First-principles data

Task: estimate the QSGW result for PdSiS3 [Pbam].
Answer: Eg^dir (QSGW) 3.22 eV

Task: estimate the r²SCAN result for AgAu2Ga [P-4m2, #115].
Answer: formation enthalpy -0.12 eV atom⁻¹

Task: estimate the r2SCAN+U result for Au2O5TiZr [P-1, #2].
Answer: density 8.05 g/cm^3 and energy relative to competing phases 113 meV per atom

Q: What does r2SCAN+U give for O6Pd2Zr [P-31m, #162] (nonmagnetic calculation)?
A: The formation enthalpy is -1.59 eV atom⁻¹.